First-principles data

1. ZrFe2O5 (Cmcm), neutral O vacancy defect (v_O) (next to 3 Fe and 1 Zr), 48-atom cell: r²SCAN+rVV10 (remark: doubtful: the moment doesn't fit the electron count, so bands are partly filled on this k-mesh) net spin moment of the cell 1.764 μB, largest spin moment on one atom 3.984 μB
2. BiSF (Pnma), Sn incorporated on the Bi sublattice (Sn_Bi), 1 in 8: DFT (LDA) (remark: doubtful: the moment doesn't fit the electron count, so bands are partly filled on this k-mesh) net spin moment of the cell 0.828 μB, largest spin moment on one atom 0.301 μB
3. AlCs2F5 (P4/mmm), Si incorporated on the Al sublattice (Si_Al), 1 in 4: N12 (remark: doubtful) net spin moment of the cell 0.000 μB, largest spin moment on one atom 0.000 μB
4. La2Zr2O7 (Fd-3m), C substituting for O (next to 4 La), 1 in 28: v2-sregTM net spin moment of the cell 2.023 μB, largest spin moment on one atom 0.713 μB
5. Ruddlesden-Popper Ba2ZrO4 (I4/mmm), Cs substituting for Ba, 1 in 10: r²SCAN+D3(BJ) (remark: doubtful) net spin moment of the cell 1 μB
6. HfBa2S4 (P2_1/m), neutral Hf-on-Ba antisite (Hf_Ba) (6-fold site), 28-atom cell: DFT-PBEsol (remark: doubtful: the moment doesn't fit the electron count, so bands are partly filled on this k-mesh) net spin moment of the cell 1.667 μB, largest spin moment on one atom 0.456 μB
7. TaInMn2O6 (R3), F incorporated on the O sublattice (F_O) (site 1 of 2), 1 in 24: DFT-PBEsol (remark: doubtful) net spin moment of the cell 0.381 μB, largest spin moment on one atom 4.115 μB
8. AlCsSe2 (Ama2), Pb incorporated on the Al sublattice (Pb_Al), 1 in 8: DFT (LDA) net spin moment of the cell 1 μB, largest spin moment on one atom 0.316 μB
9. Zn3MgS2Te2 (P3m1), Cu incorporated on the Mg sublattice (Cu_Mg) (next to 3 S and 1 Te), 1 in 6: SCAN+rVV10 (remark: doubtful) net spin moment of the cell 0.320 μB, largest spin moment on one atom 0.050 μB
10. GaP, Pd incorporated on the Ga sublattice (Pd_Ga), 1 in 27: rVV10 (remark: doubtful) net spin moment of the cell 0.244 μB, largest spin moment on one atom 0.061 μB
11. ramsdellite TiO2 (Pnma), Ca incorporated on the Ti sublattice (Ca_Ti), 25% Ca: N12 net spin moment of the cell 2 μB, largest spin moment on one atom 0.942 μB
12. CrVO4-type InPO4, Ge incorporated on the In sublattice (Ge_In), 1 in 6: WC net spin moment of the cell 0.916 μB, largest spin moment on one atom 0.312 μB
13. Mo2Ta2Se5Te3 (P3m1), neutral Ta-on-Mo antisite (Ta_Mo) (next to 6 Se), 36-atom cell: r²SCAN+rVV10 (remark: doubtful) net spin moment of the cell 4.825 μB
14. Mo3S2SeTe3 (Cm), Fe incorporated on the Mo sublattice (Fe_Mo) (next to 1 S, 2 Se and 3 Te), 1 in 15: DFT (LDA) net spin moment of the cell 0.000 μB, largest spin moment on one atom 0.000 μB
15. cinnabar-type HgSe (P3221), Mo substituting for Hg, 1 in 12: mBEEF (remark: doubtful: the moment doesn't fit the electron count, so bands are partly filled on this k-mesh) net spin moment of the cell 2.438 μB, largest spin moment on one atom 2.182 μB
16. CuCaAs (P31m), Ni incorporated on the Cu sublattice (Ni_Cu), 1 in 9: mBEEF net spin moment of the cell 1 μB, largest spin moment on one atom 0.780 μB
17. Zn5CdO6 (Cm), N incorporated on the O sublattice (N_O) (site 5 of 6), 8.33% N: DFT-PBEsol net spin moment of the cell 0.928 μB, largest spin moment on one atom 0.335 μB
18. AlGa2ScN4 (P-4m2), neutral Ga vacancy defect (v_Ga), 32-atom cell: DFT-PBEsol (remark: doubtful: the cell, or its vacuum, may be too small for this result) net spin moment of the cell 0.999 μB, largest spin moment on one atom 0.316 μB
19. ZnHgCd2Te4 (Pm), neutral Hg vacancy defect (v_Hg), 32-atom cell: DFT-PBEsol (remark: doubtful: the moment doesn't fit the electron count, so bands are partly filled on this k-mesh) net spin moment of the cell 0.693 μB, largest spin moment on one atom 0.083 μB
20. V5KS8 (C2/m), neutral vanadium vacancy defect (Va_V) (site 3 of 3), 28-atom cell: DFT-HSE06 net spin moment of the cell 15 μB, largest spin moment on one atom 1.857 μB
21. K2BaMnV2O8 (P-3m1), neutral Ba-on-K antisite, 28-atom cell: vdW-DF (remark: doubtful: the moment doesn't fit the electron count, so bands are partly filled on this k-mesh) net spin moment of the cell 10.66 μB, largest spin moment on one atom 4.399 μB
22. VAgBeO4 (I-4), neutral Be interstitial (Be_i), 35-atom cell: DFT-r2SCAN net spin moment of the cell 2 μB, largest spin moment on one atom 0.763 μB
23. V3TiO8 (Pm), neutral O vacancy defect (Va_O) (site 4 of 8), 24-atom cell: DFT-r2SCAN net spin moment of the cell 8 μB, largest spin moment on one atom 1.325 μB
24. La3InO6 (Cmc21), Pb substituting for In, 1 in 4: vdW-DF-cx net spin moment of the cell 1 μB, largest spin moment on one atom 0.265 μB
25. MgCN2 (R-3m), Pd substituting for Mg, 1 in 16: MS0 net spin moment of the cell 1.998 μB, largest spin moment on one atom 1.209 μB
26. WCaO4 (I4_1/a), Mn incorporated on the Ca sublattice (Mn_Ca), 25% Mn: mTASK net spin moment of the cell 5 μB, largest spin moment on one atom 4.739 μB
27. BiMg2Na3O6 (C2/m), neutral Li interstitial (Li_i), 36-atom cell: MS-PBEl net spin moment of the cell 0.926 μB, largest spin moment on one atom 0.164 μB
28. TiSiC2 (P-4m2), P incorporated on the C sublattice (P_C), 6.25% P: DFT (LDA) (remark: doubtful) net spin moment of the cell 0.005 μB, largest spin moment on one atom 0.001 μB
29. ZnAg2Cl4 (I-4), Se incorporated on the Cl sublattice (Se_Cl), 12.5% Se: DFT (LDA) net spin moment of the cell 1 μB
30. Al3GaP2As2 (R3m), neutral Ga vacancy defect (v_Ga), 32-atom cell: DFT-PBEsol (remark: doubtful) net spin moment of the cell 0.259 μB, largest spin moment on one atom 0.072 μB
31. LiRbCl2 (P4/nmm), neutral Cl interstitial (Cl_i), 32-atom cell: vdW-DF-C09 net spin moment of the cell 1 μB, largest spin moment on one atom 0.474 μB
32. Zn2CdMgO4 (P-42m), neutral Mg vacancy defect (v_Mg), 32-atom cell: DFT-r2SCAN net spin moment of the cell 2 μB, largest spin moment on one atom 0.300 μB